Calculated properties

With DFT-PBEsol, we obtain for CGa2LaRu2 [P4/mmm] a bulk modulus of 166 GPa.

With PET-OMAD-S (machine-learned potential), we obtain for CsAlTe2 [C2] (remark: doubtful) a bulk modulus of 6 GPa.